Calculations on TeSe2 in C2/m, monoclinic with optB88-vdW (remark: without LO-TO splitting) yield a highest optical phonon frequency at Γ of 179 cm⁻¹.
Calculations on NiAs-type SnIr in P63/mmc, hexagonal (at 1.5 gigapascals) with hybrid DFT (HSE06) (remark: without LO-TO splitting) yield a highest optical phonon frequency at Γ of 178 cm⁻¹.